Compound  Symmetry  System  Theory  Result  measured
Cd1 I6 Mg2  C2/m  pressurized to 8 GPa  HSE06+D3  theoretical smallest direct gap 3.092 eV; hole mass (harmonic mean over directions) 0.660 m_e  -
O4 Rb3 Tc1  I-42m  ε = +2% along [100], all other strain components zero  HLE17  theoretical smallest direct gap 1.159 eV  -
Ca1 Mg1 P4 Pb2  I-4  -  DD-RSH-CAM  theoretical smallest direct gap 1.027 eV  -
As1 I1 Te1  C2/m  -  HSE06+D3  theoretical smallest direct gap 1.338 eV; shear modulus (Hill average) 5.90 GPa; Young's modulus (Hill average) 15.75 GPa; energy relative to the P3m1 structure -2.31 meV/atom; Poisson's ratio (Hill average) 0.336  -
orthorhombic potassium aluminate  -  (001) biaxial strain, ε_∥ = +1.6%, ε_⊥ = 0  DD-r2SCANH  theoretical smallest direct gap 7.944 eV  -
cadmium hafnate  R-3  same cell size and shape as CaHfO₃  LDA  theoretical smallest direct gap 3.150 eV  -
Pb4 Se2 Sn1 Te3  Imm2  ε_biax = +3% in the (010) plane  HSE  theoretical smallest direct gap 0.927 eV; energy relative to the unstrained cell 12.45 meV/atom; mean in-plane stress, positive in tension 1.994 GPa  -
Cd1 Mg1 S1 Se1  R3m  same cell size and shape as MgZnSSe  TASK  theoretical smallest direct gap 3.006 eV  -
B1 strontium oxide  -  ε_biax = +1% in the (110) plane  TASK  theoretical smallest direct gap 5.078 eV  unstrained SrO (NaCl structure, Fm-3m): smallest direct gap = 5.79 eV (2 K, at X)
CsInSe  P4/nmm  -  M08-HX  theoretical smallest direct gap 2.877 eV; median energy of the optical transitions 5.891 eV  -
B1 F15 O3 Te3  P6₃/m  ε_biax = +3% in the (0001) plane  evGW0@r2SCAN  theoretical smallest direct gap 9.749 eV  -
Cd2 Pb1 Se4 Zn1  Cm  ε_biax = +0.8% in the (010) plane  HSE  theoretical smallest direct gap 1.907 eV; energy relative to the unstrained cell 0.618 meV/atom; mean in-plane stress, positive in tension 0.512 GPa  -